Computed values

Q: What does WC give for MnFe4Co3 (space group Cmm2)?
A: The electronic DOS in a window of about ±0.2 eV centered on the Fermi energy is 1.066 states/eV per atom, the electron spin polarization in an energy window around E_F is -10.72 % and the largest on-site spin moment is 2.597 Bohr magnetons.

Task: estimate the r2SCAN meta-GGA result for NiSi2 (space group Fm-3m).
Answer: electronic DOS in a window of about ±0.2 eV centered on the Fermi energy 0.272 states/eV per atom and average v_F 6.748 10⁵ m/s

Q: What does DFT-LDA give for tetragonal Pb2BiNbO6 (space group P4/mmm, No. 123) (under an applied pressure of 2 GPa)?
A: The electronic DOS in a window of about ±0.2 eV centered on the Fermi energy is 0.222 states/eV per atom.

Task: estimate the r2SCAN meta-GGA result for tetragonal CdCu2 (space group I4/mmm, No. 139).
Answer: electronic DOS in a window of about ±0.2 eV centered on the Fermi energy 0.275 states/eV per atom and average v_F 11.54 10⁵ m/s

Q: What does TPSS give for orthorhombic TiTaCo2 (space group Pmm2, No. 25)?
A: The electronic DOS in a window of about ±0.2 eV centered on the Fermi energy is 0.968 states/eV per atom and the average v_F is 2.623 10⁵ m/s.

Task: estimate the BLYP result for Pd5NiGe3 (space group Amm2).
Answer: electronic DOS in a window of about ±0.2 eV centered on the Fermi energy 0.244 states/eV per atom

Task: estimate the rev-vdW-DF2 result for rhombohedral SnGeSb2S5 (space group R3m, No. 160).
Answer: electronic DOS in a window of about ±0.2 eV centered on the Fermi energy 0.116 states/eV per atom

Task: estimate the DFT (PBE) result for hcp elemental cadmium (space group P6_3/mmc, No. 194).
Answer: electronic DOS in a window of about ±0.2 eV centered on the Fermi energy 0.257 states/eV per atom and average v_F 13.06 10⁵ m/s

Task: estimate the DFT (PBEsol) result for monoclinic Sn3Ge2Si (space group Cm, No. 8).
Answer: electronic DOS in a window of about ±0.2 eV centered on the Fermi energy 0.064 states/eV per atom

Q: What does LDA (VWN) give for FeB-type MnB (space group Pnma)?
A: The electronic DOS in a window of about ±0.2 eV centered on the Fermi energy is 0.729 states/eV per atom, the electron spin polarization in an energy window around E_F is 27.90 % and the largest on-site spin moment is 1.669 Bohr magnetons.

Task: estimate the DFT (PBEsol) result for MoPt2-type VNi2 (ε_biax = -0.75% in the (010) plane).
Answer: electronic DOS in a window of about ±0.2 eV centered on the Fermi energy 0.841 states/eV per atom, average v_F 3.594 10⁵ m/s, E_strain 0.903 meV atom⁻¹ and average in-plane stress (tensile positive) -1.709 GPa

Task: estimate the r2SCAN meta-GGA result for trigonal PtCuAl (space group P3m1, No. 156).
Answer: electronic DOS in a window of about ±0.2 eV centered on the Fermi energy 0.418 states/eV per atom